{"formula": "LiZrSe2", "sg": "P-3m1, trigonal", "xc": "TM", "cell volume per atom [A^3/atom]": 19}
{"formula": "FrAu3S2", "sg": "P-3m1, trigonal", "xc": "TM", "cell volume per atom [A^3/atom]": 28}
{"formula": "ordered PbGe0.5Si4.5", "sg": "P3m1, trigonal", "xc": "DFT (PBEsol)", "cell volume per atom [A^3/atom]": 23}
{"formula": "Mo3B2", "sg": "P4/mbm, tetragonal", "xc": "SevenNet-0 (machine-learned potential)", "cell volume per atom [A^3/atom]": 12}
{"formula": "Rh4NiIrAl6", "sg": "I4/mmm, tetragonal", "xc": "r2SCAN-L", "cell volume per atom [A^3/atom]": 13}
{"formula": "Sc4La3BiO12", "sg": "P1, triclinic", "xc": "DFT (PBEsol)", "cell volume per atom [A^3/atom]": 13}
{"formula": "Pb3Hg3S4Se2", "sg": "P3m1, trigonal", "xc": "PET-OMAD-S+D3(BJ) (machine-learned potential)", "cell volume per atom [A^3/atom]": 30}
{"formula": "Ca2MgAsSb", "sg": "Cmc21", "case": "at 2 GPa", "xc": "PET-OMAD-S (machine-learned potential)", "cell volume per atom [A^3/atom]": 26}
{"formula": "SnSi6C", "sg": "P-42m, tetragonal", "xc": "DFT (PBEsol)", "cell volume per atom [A^3/atom]": 19}
{"formula": "ordered Si0.125Ge0.875", "sg": "P-4m2, tetragonal", "case": "uniaxially strained by -1% along [110]", "xc": "DFT-LDA", "cell volume per atom [A^3/atom]": 22}
{"formula": "YZrAs2", "sg": "C2/m, monoclinic", "xc": "HSE06 hybrid DFT", "cell volume per atom [A^3/atom]": 22}
{"formula": "In3Ga3S3Te2Se", "sg": "P31m, trigonal", "xc": "DFT-LDA", "cell volume per atom [A^3/atom]": 26}